HSE06 hybrid DFT gives SrMg2Pd [Cmcm] a formation energy of -0.51 eV/atom.
PBEsol+D3(BJ) predicts that Au2AgCsSe2 [C2/m, monoclinic] (C2/m-type order, 33% pairs of dissimilar atoms) (remark: doubtful: it includes the strain energy of another functional's geometry) has a formation energy of -0.13 eV/atom.
HSE06 hybrid DFT gives ordered GaP0.5As0.5 [P4/mmm, tetragonal] (remark: doubtful: it includes the strain energy of another functional's geometry) a formation energy of 0.00 eV/atom.
vdW-DF-cx gives InMg2SbN4 [Pmn21, orthorhombic] (remark: doubtful: it includes the strain energy of another functional's geometry) a formation energy of -0.47 eV/atom.